formula & system & method & remark & result \\
\hline
unsupported (101) nanosheet comprising 8 cationic layers of orthorhombic Pca21-ZrO$_2$ & polar axis c, with 1 × (3 O replaced by 2 N) on each face per 37 Å² cell, faces named by its polarization as cut & r2SCAN+rVV10 & not checked against measurements; the film left that phase as it relaxed, and what it became depends on the search & change from the bulk in the spacing between cation layers 7 and 8 (counted from the polarization's positive face) -24.0 % \\
breakdown of surface-bound CH$_3$ to adsorbed CH$_2$ and one H adatom on molybdenum (110) precovered with 7.1 × 10¹⁴ CH$_3$/cm² & slab area 1.12 × 10⁻¹⁴ cm² per cell & RPBE//rev-vdW-DF2 & not checked against measurements; the layer rearranges into a higher form than its reference, and a lower one may exist & reaction energy (each species adsorbed separately) -0.26 eV \\